Calculated properties

Within LDA, orthorhombic NiPd6Co2 (space group No. 69) is found to have a N(E) within ~0.2 eV of E_F of 1.081 states/eV per atom, a degree of spin polarisation around E_F of -67.72 % and a highest spin moment of any atom of 2.003 Bohr magnetons.
A (0001)-oriented surface of rhombohedral WTa3 (space group No. 166) (4.7 Å film) was studied in HSE06, where its work function Φ equals 3.60 eV.
Within MACE-MPA-0 (machine-learned potential), gallium at the zinc position (site 4 of 5) in monoclinic Zn5MgS4Se2 (space group No. 8) (1 in 10) is found to have a substitutional energy of 0.49 eV.
Within PBEsol, sodium at the niobium position (site 1 of 3) in tetragonal Nb7BaO9 (space group No. 123) (1 in 14) is found to have a substitutional energy of 1.22 eV.
cubic Pt7Ge (space group No. 225) was studied in r2SCAN+SOC, where its N(E) within ~0.4 eV of E_F equals 0.888 states/eV per atom.
Within LDA, a (100)-oriented surface of tetragonal AgDyTe2 (space group No. 113) (3.5 Å film) is found to have a highest spin moment of any atom of 4.968 Bohr magnetons.
triclinic Cu4Pt2Co (space group No. 1) was studied in PBEsol+DMFT, where its largest local d moment surviving at long times in the paramagnet equals 1.434 Bohr magnetons, its instantaneous d-shell moment (maximum over sites) equals 1.785 Bohr magnetons and its m*/m_band equals 3.108.
Within r2SCAN+D4, monoclinic Ga3In3STe5 (space group No. 8) is found to have an effective mass of electrons of 0.40 m_e.
Within r2SCAN, tin at the aluminum position (site 2 of 2) in orthorhombic Al3Ga2N5 (space group No. 44) (1 in 15) is found to have a substitutional energy of 5.74 eV.
Within r2SCAN+rVV10, nickel at the vanadium position in tetragonal V2MgO4 (space group No. 141) (1 in 8) (remark: doubtful: the smearing may have much effect on the result) is found to have a net μ_spin per cell of 0.473 Bohr magnetons.
Within r2SCAN+D3(BJ), a neutral hydrogen interstitial in monoclinic PtSn2TiS8 (space group No. 10) (24-atom cell) is found to have a maximum host-atom displacement of 0.215 Å.
The (010) surface of TaCo6Al5 (space group Cmmm) (12.2 Å film) was studied in HSE06 (remark: doubtful), where its work function Φ equals 4.69 eV.
Within HSE06, the (10-11) surface of AlB2-type TiB2 (space group P6/mmm) (12.1 Å film) is found to have a work function Φ of 4.55 eV. Experiment gives TiB2 (P6/mmm) a work function of 4.08 eV (extrapolated to 0 K from linear high-temperature dependence).
The (010) surface of La2MnNiO6 (space group P21/c) (10.8 Å film) was studied in PBEsol+U, where its highest spin moment of any atom equals 2.938 Bohr magnetons.
A (10-11)-oriented surface of rhombohedral Ir6Ta7 (space group No. 166) (4.5 Å film) was studied in PBEsol, where its computed E_gap equals 0.00 eV.
Within PBEsol, monoclinic Au2Pt3 (space group No. 12) is found to have a N(E) within ~0.4 eV of E_F of 0.959 states/eV per atom.
Within r2SCAN+SOC, a (001)-oriented surface of tetragonal Nb4TiC4 (space group No. 87) (8.9 Å film) is found to have a work function Φ of 3.74 eV.
Within HISS, a (100)-oriented surface of monoclinic Nb5Ta6 (space group No. 12) (17.6 Å film) is found to have a N(E) within ~0.2 eV of E_F of 0.957 states/eV per atom.
A neutral Se vacancy (next to 3 In and 1 Mg) in MgIn5Se8 (space group I-4m2) (28-atom cell, from the pure elements) was studied in r2SCAN+SOC (remark: doubtful: it includes the strain energy of another functional's geometry), where its defect formation energy equals 2.89 eV.
A neutral Sc-on-Ti antisite in ScTiMn4 (space group F-43m) (24-atom cell) was studied in r2SCAN (remark: doubtful), where its average nearest-neighbor outward relaxation at the defect site equals 0.018 Å and its maximum host-atom displacement equals 0.022 Å.
Within r2SCAN, a (001)-oriented surface of orthorhombic CuSrS2 (space group No. 63) (9.0 Å film) is found to have a surface energy per unit area of 0.59 J m-2.
Within OFR2, tetragonal Al2Cu4TiSc (space group No. 123) is found to have a N(E) within ~0.4 eV of E_F of 0.320 states/eV per atom.
The (101) surface of AgTaO3 (space group P4/mbm) (4.8 Å film) was studied in HSE06, where its surface energy per unit area equals 0.54 J m-2.
Within PET-OMat-S (machine-learned potential), a neutral tin antisite on the palladium site (site 1 of 3) in orthorhombic SnPd5 (space group No. 65) (36-atom cell, Pd-rich) is found to have a defect formation energy of 1.78 eV.